One impact of a neutral 50 eV Ar atom on single-layer WS2 nanosheet (θ = 0°, impact point 0.1 Å from the topmost atom, S, trajectory 0.10 Å from top-level S and 1.73 Å from W lying 1.6 Å beneath the top, T = 0 K) was studied in RPBE molecular dynamics (remark: not checked against measurements; one trajectory, not a mean), where its KE of reflected Ar equals 1.31 eV and its percentage of initial kinetic energy retained by the reflected argon equals 2.6 %.

Within r2SCAN, Re migration by the interstitial mechanism in MoC (P-6m2) is found to have a QTAIM (Bader) net atomic charge of Re at the saddle point of 0.15 e, a local magnetic moment on Re in the transition state of 0 μB, a defect relaxation volume in the saddle-point configuration of 24.8 Å3, a minimum Re-C distance at the transition state of 1.95 Å and a minimum Re-Mo distance at the transition state of 2.38 Å.

Fe at the La position (Fe_La) in A-type lanthanum sesquioxide (μ_tot(q = -1) = 4 μB, μ_tot(q = -2) = 3 μB) was studied in HISS (remark: it has rearranged away from the named sites; a lower electronic state was found; the carrier changes its orbital on the way; a real capture probably passes through an excited state; one vibration describes it poorly; such barriers missed their lab check, and real ones can be far lower), where its electron capture barrier from Marcus theory (initial charge state -1) equals 0.12 eV.

A random distribution of Ga on the Al sublattice of nickel monoaluminide (#221) (12% of Al sites, equivalent to 6.1 per 100 total lattice sites, no thermal vibrations, isotropic average) was studied in LDA + Kubo-Greenwood on PBEsol geometries (remark: the extrapolation to zero broadening is over 20% unsure; unreliable and perhaps mostly an artifact, as the method gives even the perfect crystal a sizable resistivity), where its ρ0 equals 0.86 μΩ-cm and its residual resistivity per unit defect concentration equals 0.14 μΩ cm per % of sites.